When a shorted capacitor of wurtzite Ga0.67Sc0.33N (0001) between Al-ended IrAl(001) electrodes (8 cation planes thick, ordered alloy with zigzag chains of the rarer cation, CsCl-type IrAl strained to fit the film, abrupt single-domain model, at the interface that the polarization points away from) is calculated with r²SCAN+rVV10 (remark: not checked against measurements), the number of contacts per unit area between film Ga and electrode Al atoms is 4.7 per nm², the shortest distance from a film gallium atom to an electrode aluminum atom is 2.86 Å and the mean interfacial bond length between film Ga and electrode Al is 2.89 Å.